DFT results

r2SCAN predicts that MgRh7 (space group Fm-3m) has a mean Mg Bader volume of 4.8 Å³ and a mean Rh Bader volume of 15.2 Å³.

r2SCAN gives tetragonal Mg2ZnMoN4 (space group I-42m, no. 121) a mean Mg Bader volume of 5.3 Å³, a mean Zn Bader volume of 11.4 Å³, a mean Mo Bader volume of 11.4 Å³ and a mean N Bader volume of 16.8 Å³.

r2SCAN predicts that tetragonal Sr4LaMg5 (space group P4/mmm, no. 123) has a mean Sr Bader volume of 25.6 Å³, a mean La Bader volume of 34.7 Å³ and a mean Mg Bader volume of 44.3 Å³.

r2SCAN predicts that cubic ordered Sr0.5Ca0.5Pd (space group Fm-3m, no. 225) has a mean Sr Bader volume of 18.1 Å³, a mean Ca Bader volume of 14.3 Å³ and a mean Pd Bader volume of 30.8 Å³.

r2SCAN gives triclinic Mn2MoSe4 (space group P1, no. 1) a mean Mn Bader volume of 11.1 Å³, a mean Mo Bader volume of 14.9 Å³ and a mean Se Bader volume of 29.3 Å³.

r2SCAN+U predicts that monoclinic CrTa2O6 (space group P21/c, no. 14) has a mean Cr Bader volume of 9.6 Å³, a mean Ta Bader volume of 9.1 Å³ and a mean O Bader volume of 12.8 Å³.

r2SCAN gives orthorhombic Zr6Rh5Zn (space group Immm, no. 71) a mean Zr Bader volume of 14.0 Å³, a mean Rh Bader volume of 22.9 Å³ and a mean Zn Bader volume of 16.6 Å³.

r2SCAN predicts that CaPd2Ga (space group R-3m) has a mean Ca Bader volume of 14.2 Å³, a mean Pd Bader volume of 23.8 Å³ and a mean Ga Bader volume of 17.7 Å³.

r2SCAN predicts that tetragonal Nb3Ga2 (space group P4/mbm, no. 127) has a mean Nb Bader volume of 16.7 Å³ and a mean Ga Bader volume of 16.8 Å³.

r2SCAN predicts that trigonal Ra3MgTa2O9 (space group P-3m1, no. 164) has a mean Ra Bader volume of 23.7 Å³, a mean Mg Bader volume of 5.0 Å³, a mean Ta Bader volume of 9.1 Å³ and a mean O Bader volume of 13.3 Å³.

r2SCAN predicts that Ba2Rh4Si5 (space group Cmcm) has a mean Ba Bader volume of 23.9 Å³, a mean Rh Bader volume of 20.2 Å³ and a mean Si Bader volume of 15.9 Å³.

r2SCAN+rVV10 predicts that LaInTe2 (space group Amm2) has a mean La Bader volume of 23.1 Å³, a mean In Bader volume of 24.0 Å³ and a mean Te Bader volume of 38.5 Å³.

r2SCAN+U+rVV10 predicts that monoclinic K2CrSnBr6 (space group P21/c, no. 14) has a mean K Bader volume of 21.4 Å³, a mean Cr Bader volume of 12.5 Å³, a mean Sn Bader volume of 23.1 Å³ and a mean Br Bader volume of 38.3 Å³.

r2SCAN gives hexagonal Ti3Ru2Sn3 (space group P-62m, no. 189) a mean Ti Bader volume of 10.6 Å³, a mean Ru Bader volume of 20.8 Å³ and a mean Sn Bader volume of 22.8 Å³.

r2SCAN predicts that LiSrIn (space group Imma) has a mean Li Bader volume of 4.5 Å³, a mean Sr Bader volume of 24.1 Å³ and a mean In Bader volume of 56.9 Å³.

r2SCAN+U gives AgFe2F8 (space group C2/m) a mean Ag Bader volume of 16.2 Å³, a mean Fe Bader volume of 7.2 Å³ and a mean F Bader volume of 13.3 Å³.